Simulation summary

[r2SCAN] Mg14MnBi [P-6m2], neutral Mn-on-Mg antisite (next to 12 Mg), 32-atom cell: density of states within about 0.4 eV of the Fermi level = 0.442 states/eV per atom, spin polarisation near the Fermi level = -16.45 %, net spin moment of the cell = 11.45 μB, largest spin moment on one atom = 4.380 μB
[HSE06] WPO5 [C2/c], S substituting for P, 1 in 4: density of states within about 0.4 eV of the Fermi level = 0.248 states/eV per atom
[r2SCAN] Rh4VMg3 [R-3m], gold dopant on a rhodium site (next to 7 Mg, 6 Rh and 1 V), 1 in 16: density of states within about 0.4 eV of the Fermi level = 0.421 states/eV per atom
[HSE12s] CrMo7N8 [P3m1], fluorine dopant on a nitrogen site (site 4 of 4), 12.5% F: density of states within about 0.4 eV of the Fermi level = 0.306 states/eV per atom
[WC] Ti2CO [P4/mmm]: density of states within about 0.4 eV of the Fermi level = 0.457 states/eV per atom
[HISS] Mn4VTi3 [P4/mmm], neutral antisite manganese on the vanadium sublattice, 32-atom cell (remark: doubtful: the average over energy may be far from the value at the Fermi level itself, and can even change the other way): density of states within about 0.4 eV of the Fermi level = 0.780 states/eV per atom
[rVV10] AuTeH [P-1], neutral vacant tellurium site, 36-atom cell: density of states within about 0.4 eV of the Fermi level = 0.151 states/eV per atom
[HSE06] dititanium carbide [I41/amd]: density of states within about 0.4 eV of the Fermi level = 0.315 states/eV per atom
[HSE06] Mo4Ta [I4/mmm], tungsten dopant on a molybdenum site (8-fold site), 1 in 20: density of states within about 0.4 eV of the Fermi level = 0.340 states/eV per atom
[HSE06] AlHf2Si2 [Immm]: density of states within about 0.4 eV of the Fermi level = 0.357 states/eV per atom
[r2SCAN] Ga4Pd4Y3 [C2/m], neutral antisite gallium on the palladium sublattice (9-fold site), 33-atom cell (remark: doubtful: the average over energy may be far from the value at the Fermi level itself, and can even change the other way): density of states within about 0.4 eV of the Fermi level = 0.509 states/eV per atom
[HSE06] AgNi3La2Si4 [P-4m2], neutral antisite silver on the silicon sublattice (site 1 of 3), 30-atom cell: density of states within about 0.4 eV of the Fermi level = 0.412 states/eV per atom